DFT results

CdAs<sub>2</sub> (I4<sub>1</sub>22, no. 98) by r²SCAN → unit cell dimension a 8.052 Å, cell length c 4.711 Å; vs measured: a = 7.95, c = 4.68 Å (tetragonal)
BiSb5Se3Te6 (Cm) by PBE+D3(BJ) → unit cell dimension a 19.76 Å, unit cell dimension b 4.206 Å, cell length c 13.80 Å, ρ 6.708 g/cc, average distance from each atom to its closest neighbor 2.988 Å, angle β between the conventional lattice vectors a and c 128.2 deg
GaLuO<sub>3</sub> (Cm, no. 8), In dopant on a Lu site (4-fold site), 1 out of 6 by GGA-PBEsol → unit cell dimension a 12.45 Å, unit cell dimension b 3.167 Å, cell length c 6.524 Å, mean dopant–neighbour distance over the 4 closest atoms 2.043 Å, lattice volume change on a per-atom basis -0.388 %
GaB6As (C2) by r²SCAN → unit cell dimension a 10.52 Å, unit cell dimension b 12.92 Å, cell length c 6.271 Å
GaN by GGA-PBEsol → unit cell dimension a 3.183 Å, cell length c 5.185 Å, ρ 6.114 g/cc, average distance from each atom to its closest neighbor 1.946 Å, shortest interatomic distance d<sub>min</sub> 1.946 Å; vs measured: a = 3.189, c = 5.186 Å (hexagonal), density = 6.15 g/cm³ (wurtzite)
SnSi<sub>4</sub>C<sub>5</sub> (P3m1, no. 156) by GGA-PBE → unit cell dimension a 3.198 Å, cell length c 13.16 Å
NbWSe<sub>3</sub>Te (P3m1, no. 156), Ta dopant on a Nb site, 1 out of 4 by PBE+D3(BJ) → unit cell dimension a 3.392 Å, cell length c 13.01 Å, mean dopant–neighbour distance over the 6 closest atoms 2.666 Å, lattice volume change on a per-atom basis 0.140 %
CdBe<sub>4</sub>Se<sub>5</sub> (I-4m2, no. 119) by GGA-PBEsol → unit cell dimension a 3.721 Å, cell length c 27.24 Å, ρ 4.783 g/cc, average distance from each atom to its closest neighbor 2.273 Å, shortest interatomic distance d<sub>min</sub> 2.227 Å